Within r2SCAN, Ge4S7O (P1) (remark: doubtful: two programs disagree under PBEsol) is found to have an avg. distance from O to its 2 NNs of 1.777 Å. Within rVV10, As4S3O (P1) is found to have an avg. distance from O to its 2 NNs of 1.889 Å.